Crystal & Case & Functional & Remark & Result \\
\hline
amorphous SiO₂ surface with 1.4 free OH/nm² & etch step (*O)SiF3 + HF(g) → *OH + SiF4(g) (HF breaking the last Si-O back bond, with a neighbouring group of the surface as the proton's relay; once the site has reacted with 2 HF), Si site with initial Si-F bond lengths of 1.56, 1.57 and 1.58 Å and Si-O of 1.59 Å, cleavage of the 1.59 Å bond, 1.45 nm² surface cell & r2SCAN+rVV10 & one patch of a glass that a learned potential made; one site of one small amorphous model; the surface is metastable, as it has a lower form & change in zero-point energy upon adsorption, before reaction 0.08 eV; zero-point energy correction to the reaction energy from separated reactants to separated products 0.06 eV \\
hydroxylated HfO₂ (monoclinic) (1̄11), 2.3 terminal + 2.3 bridging OH/nm^2 & reaction O-H* + ZrCp(NMe2)3 → O-Zr(C5H5)(NMe2)2* + HNMe2 (first ligand exchange), lateral cell area of 1.31 nm² & r2SCAN+rVV10 & - & change in zero-point energy on adsorption, before reaction 0.04 eV; zero-point energy correction to the reaction energy from the separated reactants to the separated products 0.02 eV \\